Task: estimate the r2SCAN+U with the gap of HSE06, with independent particles result for double perovskite barium manganese tungstate (gap: HSE06, wavelength: 285, period: 100, width: 30, height: 150).
Answer: n_film(285 nm) 2.55 and optical constant k of the film at 285 nm 0.01